DFT results

DFT (r2SCAN) gives tetragonal HfPtZnGa₄ (P4/mmm) a shear modulus of 50 GPa and a Young's modulus of 133 GPa.
DFT (r2SCAN) gives hexagonal LuPdGa (P-62m) a shear modulus of 30 GPa and a Young's modulus of 81 GPa.
DFT (r2SCAN) gives tetragonal Y₂Au₂In (P4/mbm) a shear modulus of 35 GPa and a Young's modulus of 92 GPa.
r²SCAN+U gives tetragonal Li₃UO₄ (I4/mmm) a shear modulus of 69.2 GPa and a Young's modulus of 170 GPa.
DFT (r2SCAN) gives orthorhombic NaEu₂O₃ (Immm) a shear modulus of 52 GPa and a Young's modulus of 132 GPa.
DFT-PBE predicts that tetragonal Ta₂Ru₅SnB₂ (P4/mbm) has a shear modulus of 136 GPa and a Young's modulus of 348 GPa.
r²SCAN+rVV10 gives rhombohedral Sc₃CNCl₂ (R3m) a shear modulus of 37 GPa and a Young's modulus of 94 GPa.
r²SCAN+rVV10 predicts that alpha-NaVO₃ has a shear modulus of 21 GPa and a Young's modulus of 53 GPa.
r²SCAN+U predicts that rhombohedral NiMnF₆ (R-3) has a shear modulus of 40 GPa and a Young's modulus of 90 GPa.
r²SCAN+rVV10 predicts that monoclinic KYGeS₄ (P2₁) has a shear modulus of 18 GPa and a Young's modulus of 44 GPa.
r²SCAN+rVV10 gives monoclinic MnCoP₈ (C2) a shear modulus of 118.9 GPa and a Young's modulus of 280 GPa.
DFT (r2SCAN) predicts that trigonal NiAuGe₂ (P-3m1) has a shear modulus of 40 GPa and a Young's modulus of 109 GPa.
r²SCAN+U gives cubic Cs₂NaCeF₆ (Fm-3m) a shear modulus of 18 GPa and a Young's modulus of 47 GPa.
DFT (r2SCAN) predicts that Au2InBi (P-6m2) has a shear modulus of 19 GPa and a Young's modulus of 54 GPa.
DFT (r2SCAN) predicts that B2 TiRu has a shear modulus of 118 GPa and a Young's modulus of 303 GPa.
DFT (r2SCAN) predicts that cubic Rh₂VSn (Fm-3m) has a shear modulus of 43.9 GPa and a Young's modulus of 122 GPa.
r²SCAN+rVV10 predicts that monoclinic LiTaOCl₄ (C2/m) has a shear modulus of 28 GPa and a Young's modulus of 68 GPa.
DFT (r2SCAN) gives orthorhombic YNiAlSi (Cmc2₁) a shear modulus of 60 GPa and a Young's modulus of 150 GPa.
DFT (r2SCAN) gives tetragonal ScCo₂Si₂ (I4/mmm) a shear modulus of 106 GPa and a Young's modulus of 263 GPa.
DFT (r2SCAN) predicts that Nb2CoRhB2 (P21/m) has a shear modulus of 138 GPa and a Young's modulus of 356 GPa.
DFT-PBE predicts that TaNbC2 (R-3m) has a shear modulus of 213 GPa and a Young's modulus of 521 GPa.
r²SCAN+rVV10 gives cubic CsSnBr₃ (Pm-3m) a shear modulus of 10.8 GPa and a Young's modulus of 28 GPa.
DFT (r2SCAN) gives GdYCu4 (Imm2) a shear modulus of 20 GPa and a Young's modulus of 55 GPa.
r²SCAN+rVV10 predicts that orthorhombic KAuO₂ (Immm) has a shear modulus of 16.2 GPa and a Young's modulus of 42.7 GPa.
DFT (r2SCAN) gives cubic Hf₃Ta₅V₁₆ (P-43m) a shear modulus of 18 GPa and a Young's modulus of 53 GPa.
DFT (r2SCAN) gives rhombohedral RbTa(BO₃)₂ (R-3) a shear modulus of 39 GPa and a Young's modulus of 96 GPa.
DFT-PBE predicts that monoclinic Li₃Be₂B₄ (C2/m) has a shear modulus of 57 GPa and a Young's modulus of 133 GPa.
r²SCAN+rVV10 predicts that tetragonal EuPb (P4/mmm) has a shear modulus of 26 GPa and a Young's modulus of 65 GPa.
r²SCAN+rVV10 gives orthorhombic RbTl₂VO₄ (Imm2) a shear modulus of 8 GPa and a Young's modulus of 22 GPa.
DFT (r2SCAN) predicts that hexagonal LaCuPb (P6₃/mmc) has a shear modulus of 40 GPa and a Young's modulus of 100 GPa.
DFT (r2SCAN) predicts that tetragonal SrCuSF (P4/nmm) has a shear modulus of 37 GPa and a Young's modulus of 95 GPa.
DFT-PBE predicts that T2-MgAl₂C₂ (P-3m1) has a shear modulus of 89 GPa and a Young's modulus of 219 GPa.